DD-RSH-CAM predicts that Bi on the Zn site in Zn₂SnO₄ (dizinc stannate) (space group No. 91) (4c Wyckoff site, 4 O neighbors, mean distance 1.99 Å) has a ZPL position for electron capture by a center of charge +2 of 2.97 eV, a reorganisation energy λ for electron capture by a centre of charge +2 of 0.86 eV, a mean phonon energy of the q → q − 1 electron-capture transition with q = +2 of 76 meV, a lower bound on the HR factor for electron capture at charge +2 of 11.3, a classical CC-diagram barrier to nonradiative electron trapping by a defect of charge +2 of 1.29 eV and an emission peak energy for radiative electron capture in charge state +2 of 2.11 eV.
DD-RSH-CAM predicts that S on the F site in α-aluminium trifluoride (remark: this method missed its lab check on levels) has a ZPL for capture of a valence-band hole (initial charge state -1) of 9.77 eV, a reorganization energy for hole capture by the q = -1 defect of 1.53 eV, an average phonon energy for hole capture in charge state -1 of 74 meV, a lower bound to the Huang-Rhys S factor for hole capture at a centre in charge state -1 of 20.6, a classical hole capture barrier (q = -1) of 11.09 eV and an emission peak energy for radiative hole capture in charge state -1 of 8.24 eV.
DD-RSH-CAM predicts that Ni on the Al site in wurtzite aluminium nitride (space group No. 186) (remark: this method missed its lab check on levels) has a ZPL position for electron capture by a center of charge 0 of 4.05 eV, a reorganisation energy λ for electron capture by a centre of charge 0 of 0.84 eV, a mean phonon energy of the q → q − 1 electron-capture transition with q = 0 of 90 meV, a lower bound on the HR factor for electron capture at charge 0 of 9.3, a classical CC-diagram barrier to nonradiative electron trapping by a defect of charge 0 of 3.08 eV and an emission peak energy for radiative electron capture in charge state 0 of 3.21 eV.
hybrid DFT (HSE06) gives Mo on the B site in c-boron nitride a ZPL for capture of a valence-band hole (initial charge state 0) of 3.71 eV, a reorganization energy for hole capture by the q = 0 defect of 0.46 eV, an average phonon energy for hole capture in charge state 0 of 117 meV, a lower bound to the Huang-Rhys S factor for hole capture at a centre in charge state 0 of 3.9, a classical hole capture barrier (q = 0) of 5.76 eV and an emission peak energy for radiative hole capture in charge state 0 of 3.25 eV.
hybrid DFT (HSE06) gives vanadium on the W site in 2H-tungsten(IV) selenide (remark: not converged with the cell's size; this method missed its lab check on levels) a ZPL position for electron capture by a center of charge 0 of 1.22 eV, a reorganisation energy λ for electron capture by a centre of charge 0 of 0.01 eV, an emission peak energy for radiative electron capture in charge state 0 of 1.21 eV and a free-to-bound emission linewidth at room temperature (electron capture in charge state 0) of 0.05 eV.
DD-RSH-CAM predicts that B on Ga's site in ZnInGaO4 (space group R3m) has a ZPL position for electron capture by a center of charge +1 of 2.02 eV, a reorganisation energy λ for electron capture by a centre of charge +1 of 1.25 eV, a mean phonon energy of the q → q − 1 electron-capture transition with q = +1 of 47 meV, a lower bound on the HR factor for electron capture at charge +1 of 26.4, a classical CC-diagram barrier to nonradiative electron trapping by a defect of charge +1 of 0.12 eV and an emission peak energy for radiative electron capture in charge state +1 of 0.77 eV.
hybrid DFT (HSE06) predicts that a substitutional Pt impurity in diamond-cubic germanium (space group No. 227) (remark: an unsure finite-size correction; this method missed its lab check on levels) has a ZPL for capture of a valence-band hole (initial charge state -1) of 0.50 eV.
r²SCAN+rVV10 with HSE06 band edges predicts that C in an interstitial position in Ge₄Se₃S (space group No. 2) (ordered phase of the alloy) (remark: a lower state may be missing; a charge may not be stable) has a ZPL position for electron capture by a center of charge -1 of 0.92 eV.
DD-RSH-CAM gives Nb on the Zr site in ZrO₂ (zirconium(IV) oxide) (space group No. 137) (remark: this method missed its lab check on levels) a ZPL for capture of a valence-band hole (initial charge state 0) of 4.65 eV, a reorganization energy for hole capture by the q = 0 defect of 1.26 eV, an average phonon energy for hole capture in charge state 0 of 73 meV, a lower bound to the Huang-Rhys S factor for hole capture at a centre in charge state 0 of 17.2, a classical hole capture barrier (q = 0) of 2.29 eV and an emission peak energy for radiative hole capture in charge state 0 of 3.39 eV.
DD-RSH-CAM gives Fe on Al's site in AlSb (space group F-43m) (remark: this method missed its lab check on levels) a ZPL position for electron capture by a center of charge 0 of 1.53 eV, a reorganisation energy λ for electron capture by a centre of charge 0 of 0.11 eV, a mean phonon energy of the q → q − 1 electron-capture transition with q = 0 of 34 meV, a lower bound on the HR factor for electron capture at charge 0 of 3.2, a classical CC-diagram barrier to nonradiative electron trapping by a defect of charge 0 of 4.66 eV and an emission peak energy for radiative electron capture in charge state 0 of 1.42 eV.
hybrid DFT (HSE06) predicts that P on Mo's site in 3R-MoS2 (space group R3m) (remark: this method missed its lab check on levels) has a ZPL position for electron capture by a center of charge 0 of 1.13 eV, a reorganisation energy λ for electron capture by a centre of charge 0 of 0.09 eV, a mean phonon energy of the q → q − 1 electron-capture transition with q = 0 of 33 meV, a lower bound on the HR factor for electron capture at charge 0 of 2.6, a classical CC-diagram barrier to nonradiative electron trapping by a defect of charge 0 of 3.10 eV and an emission peak energy for radiative electron capture in charge state 0 of 1.04 eV.
r²SCAN with HSE06 band edges gives interstitial Mo in HfSiO4 (space group I41/amd) (remark: a lower state may be missing) a ZPL for capture of a valence-band hole (initial charge state +1) of 4.11 eV, a reorganization energy for hole capture by the q = +1 defect of 0.98 eV, an average phonon energy for hole capture in charge state +1 of 71 meV, a lower bound to the Huang-Rhys S factor for hole capture at a centre in charge state +1 of 13.7, a classical hole capture barrier (q = +1) of 2.51 eV and an emission bandwidth at room temperature for hole capture by a center of charge +1 of 0.66 eV.
hybrid DFT (HSE06) predicts that Hf on Zn's site in zinc-blende ZnSe (space group F-43m) has a ZPL for capture of a valence-band hole (initial charge state +1) of 1.76 eV, a reorganization energy for hole capture by the q = +1 defect of 0.31 eV, an average phonon energy for hole capture in charge state +1 of 25 meV, a lower bound to the Huang-Rhys S factor for hole capture at a centre in charge state +1 of 12.5, a classical hole capture barrier (q = +1) of 1.70 eV and an emission peak energy for radiative hole capture in charge state +1 of 1.45 eV.
hybrid DFT (HSE06) gives W on the Al site in YAl₃N₄ (space group No. 8) (alloy with ordered site occupancy, 2a crystallographic site with 4 adjacent nitrogen atoms, 1.96 Å away on average) a ZPL position for electron capture by a center of charge +3 of 1.89 eV, a reorganisation energy λ for electron capture by a centre of charge +3 of 0.84 eV, a mean phonon energy of the q → q − 1 electron-capture transition with q = +3 of 81 meV, a lower bound on the HR factor for electron capture at charge +3 of 10.4, a classical CC-diagram barrier to nonradiative electron trapping by a defect of charge +3 of 0.33 eV and an emission peak energy for radiative electron capture in charge state +3 of 1.05 eV.
hybrid DFT (HSE06) predicts that C on the Mo site in 2H-molybdenum(IV) selenide (space group No. 194) (remark: a charge may not be stable) has a ZPL position for electron capture by a center of charge 0 of 1.06 eV, a reorganisation energy λ for electron capture by a centre of charge 0 of 0.16 eV, a mean phonon energy of the q → q − 1 electron-capture transition with q = 0 of 18 meV, a classical CC-diagram barrier to nonradiative electron trapping by a defect of charge 0 of 1.29 eV, an emission peak energy for radiative electron capture in charge state 0 of 0.90 eV and a free-to-bound emission linewidth at room temperature (electron capture in charge state 0) of 0.22 eV.
r²SCAN+rVV10 with HSE06 band edges gives a substitutional F impurity in trigonal tellurium (remark: an unsure finite-size correction; a charge may not be stable; this method missed its lab check on levels) a ZPL position for electron capture by a center of charge 0 of 0.35 eV, a reorganisation energy λ for electron capture by a centre of charge 0 of 0.20 eV, a mean phonon energy of the q → q − 1 electron-capture transition with q = 0 of 10 meV, a lower bound on the HR factor for electron capture at charge 0 of 19.8 and a classical CC-diagram barrier to nonradiative electron trapping by a defect of charge 0 of 0.03 eV.